Simulation summary

| compound | system | theory | remark | thermochemical threshold at 0 K [eV] |
|---|---|---|---|---|
| I⁺ + Ru + 2e⁻ channel in the electron ionization of gas-phase RuI | - | B2GP-PLYP-D3(BJ)//ωB97X-D3(BJ) | not checked against measurements; includes a large, rough spin-orbit shift; an atom's spin-orbit lowering may be too small | 12.88 |
| the gas-phase dissociative electron attachment e⁻ + AuCl3 → AuCl2⁻ + Cl | - | B2GP-PLYP-D3(BJ)//ωB97X-D3(BJ) | not checked against measurements | -3.19 |
| gas-phase dissociative electron attachment e⁻ + dmap → (CH3)2NCH2CHCH3⁻ + O | parent molecule: 1-dimethylamino-2-propoxyl radical | r2SCAN-D4//ωB97X-D3(BJ) | not checked against measurements | 4.25 |
| SiH3⁻ formation via the gas-phase ion-pair process Ge(SiH3) + e → SiH3⁻ + Ge⁺ + e | - | ωB97M-V//ωB97X-D3(BJ) | not checked against measurements | 8.57 |